| Compound | Space group | Case | Functional | Remark | Formation energy [eV] |
|---|---|---|---|---|---|
| orthorhombic titanium tantalum silicide (TiTaSi4) | Amm2, #38 | neutral hydrogen in an interstitial position, 30-atom simulation cell, with respect to the elemental phases | r²SCAN+SOC | doubtful: it includes the strain energy of another functional's geometry | 1.45 |
| monoclinic O7 Sc1 Si2 Y1 | C2, #5 | neutral interstitial oxygen, 33-atom simulation cell, with respect to the elemental phases | r²SCAN | doubtful: it includes the strain energy of another functional's geometry | 1.63 |
| monoclinic ordered MgSe0.75Te0.25 | Cm, #8 | neutral selenium-on-magnesium antisite defect (site 2 of 4), 32-atom simulation cell, with respect to the elemental phases | SCAN | doubtful: it includes the strain energy of another functional's geometry | 3.93 |
| orthorhombic Ni-Sn compound Ni3Sn | Pmmn, #59 | neutral missing nickel atom (site 1 of 2), 32-atom simulation cell, Sn-rich chemical potentials | PBEsol | - | 0.56 |
| orthorhombic ordered W0.5Mo0.5S2 | Pmma, #51 | neutral missing tungsten atom, 24-atom simulation cell, with respect to the elemental phases | r²SCAN+D3(BJ) | - | 6.83 |
| GeSi9 | I-4m2 | neutral Si vacancy (site 3 of 5), 50-atom cell, Ge-rich | PBEsol | doubtful: a label or description may not fit the structure that was computed | 3.17 |
| rock-salt SnTe | - | neutral missing tin atom, 32-atom simulation cell, Te-rich chemical potentials | PET-OMat-S (machine-learned potential) | - | 0.02 |
| monoclinic ordered Ge2.5Si0.5N4 | Pm, #6 | neutral missing nitrogen atom (site 3 of 8), 28-atom simulation cell, with respect to the elemental phases | PBEsol | - | 2.73 |
| trigonal ordered MgSe0.25Te0.75 | P3m1, #156 | neutral missing magnesium atom (site 3 of 4), biaxial ε∥ = -1%, (0001) plane in the ordered lattice's basis, cell size 32 atoms, μi at pure-element values | SevenNet-0 (machine-learned potential) | - | 3.11 |
| monoclinic Sc2O3 | - | neutral missing scandium atom (site 3 of 3), 45-atom simulation cell, Sc-rich chemical potentials | SevenNet-l3i5 (machine-learned potential) | - | 11.63 |
| rhombohedral ordered Mg0.5Zn0.5O | R-3m, #166 | neutral missing magnesium atom, 28-atom simulation cell, with respect to the elemental phases | vdW-DF-cx | doubtful: it includes the strain energy of another functional's geometry | 7.61 |
| trigonal C3 Ge1 Si3 Sn1 | P3m1, #156 | neutral missing carbon atom (next to 1 Si), 32-atom simulation cell, with respect to the elemental phases | SevenNet-l3i5 (machine-learned potential) | - | -0.22 |
| rutile GeO2 | P42/mnm | neutral O interstitial, 48-atom cell, Ge-rich | PBEsol | - | 6.27 |
| rhombohedral Bi1 Ge1 Sb1 Te4 | R3m, #160 | neutral missing tellurium atom (next to 3 Ge and 3 Sb), 28-atom simulation cell, with respect to the elemental phases | PET-OMat-S (machine-learned potential) | doubtful: it includes the strain energy of another functional's geometry | 1.30 |
| trigonal barium titanium iron oxide (Ba3TiFe2O9) | P-3m1, #164 | neutral missing oxygen atom (site 2 of 3), 30-atom simulation cell, with respect to the elemental phases | PBEsol | doubtful | 2.46 |
| monoclinic scandium niobium oxide (ScNbO4) | P2_1, #4 | neutral interstitial oxygen, 24-atom simulation cell, with respect to the elemental phases | PBE | - | 0.41 |
| trigonal ordered Sn0.5Ge0.25Si0.25 | P3m1, #156 | neutral germanium-on-silicon antisite defect (next to 1 Ge and 3 Sn), 32-atom simulation cell, with respect to the elemental phases | LAK | doubtful: it includes the strain energy of another functional's geometry | -0.18 |
| cubic Hf1 O4 Si1 | F-43m, #216 | neutral missing silicon atom, 24-atom simulation cell, with respect to the elemental phases | r²SCAN+D3(BJ) | doubtful: it includes the strain energy of another functional's geometry | 17.91 |
| Hf4CN3 | Cmmm | neutral N vacancy (site 2 of 2), 32-atom cell, from the pure elements | PBE | doubtful | 3.21 |
| orthorhombic lead zirconium titanium oxide (Pb3ZrTi2O9) | Pmm2, #25 | neutral zirconium-on-lead antisite defect (site 2 of 2), 30-atom simulation cell, with respect to the elemental phases | PBE | - | -2.13 |
| monoclinic ordered Cd0.5Hg0.5S | Cm, #8 | neutral interstitial mercury, (10-10) biaxial strain ε = -2.4%, 32-atom cell, relative to the pure elements | PBEsol | - | 1.76 |
| Mo3ReS4Te4 | Pm | neutral S interstitial, 24-atom cell, from the pure elements | PBE+D3(BJ) | - | 2.17 |
| SnGe3 | P63mc | neutral Ge-on-Sn antisite, 32-atom cell, Sn-rich | PBEsol | - | -0.15 |
| trigonal zirconium molybdenum nitride (ZrMoN2) | P3m1, #156 | neutral missing nitrogen atom, biaxial ε∥ = -0.5%, (0001) plane in the ordered lattice's basis, cell size 36 atoms, μi at pure-element values | PET-OMat-S (machine-learned potential) | - | 0.83 |
| stannite-type Cu2ZnSnS4 | - | neutral copper-on-tin antisite defect, 32-atom simulation cell, with respect to the elemental phases | MACE-MPA-0+D3(BJ) (machine-learned potential) | - | 1.35 |
| chalcopyrite ZnGeP2 | I-42d | neutral Zn-on-P antisite, 32-atom cell, from the pure elements | PBE | - | 1.83 |
| rhombohedral ordered SnSSe0.25Te0.75 | R3m, #160 | neutral missing sulfur atom (site 1 of 2), 24-atom simulation cell, with respect to the elemental phases | PBEsol | - | 1.37 |
| tetragonal Ti-Ga-Al compound TiGaAl | I4_1md, #109 | neutral missing aluminum atom (next to 2 Al, 4 Ga and 6 Ti), 24-atom simulation cell, with respect to the elemental phases | PBEsol | - | 1.96 |
| Si3GeO8 | C2 | neutral Si vacancy (site 1 of 2), 24-atom cell, from the pure elements | PBEsol | - | 15.08 |
| BaTiO3 | Amm2 | neutral Ti vacancy, 30-atom cell, from the pure elements | AM05 | doubtful: it includes the strain energy of another functional's geometry | 14.44 |
| orthorhombic Ge1 Mo1 Si5 W2 | Fmm2, #42 | neutral missing silicon atom (next to 3 Ge, 3 Mo, 2 Si and 2 W), 27-atom simulation cell, with respect to the elemental phases | PET-OMat-S (machine-learned potential) | - | 1.82 |
| trigonal Al5 B1 N4 P2 | P3m1, #156 | neutral aluminum-on-phosphorus antisite defect (3-fold site), 36-atom simulation cell, with respect to the elemental phases | LDA | - | 2.47 |